Simulation summary

formula & symmetry & method & result \\
\hline
Ru4Si3Ti & I41/amd & DFT (r2SCAN) & ρ_calc 8.74 g/cm^3; energy above the convex hull of competing phases 4 meV per atom; atomization energy per atom 6.28 eV/atom; N(EF) 0.04 per eV per atom \\
O11Ti3V2 & C2/c & Meep, on r²SCAN+U with the gap of HSE06 & wire-grid extinction ratio (ER) at λ = 248 nm 45.1 dB; WGP transmittance at 248 nm 38 % \\
Nb4C2NCl2 & P-3m1 & vdW-DF3-opt2 & E_f -1.04 eV/atom \\
BaSr2O2(O2) & I4/mmm & G0W0@r²SCAN & p-type Fermi surface complexity factor Nv*K* from G0W0 2.4; mh* (G0W0, lightest direction) 1.12 mₑ; assured G₀W₀ valence-band complexity factor 2.2; assured DOS mass md* for holes from G₀W₀ 2.59 mₑ \\